{"compound": "Ba2 Cl6 Sr1", "space_group": "P-62m, hexagonal", "method": "AM05", "electron band mass [m₀]": 0.59}
{"compound": "AlInS2Se", "space_group": "Cc", "method": "r²SCAN", "electron band mass [m₀]": 0.32}